Simulation summary

HSE06 run on ordered Mg0.5Zn0.5Se (P-4m2), Ru_i defect, alloy with ordered site occupancies (remark: a lower state may be missing; this method missed its lab check on levels) finished: emission FWHM at 300 K for electron capture in charge state +2 = 0.41 eV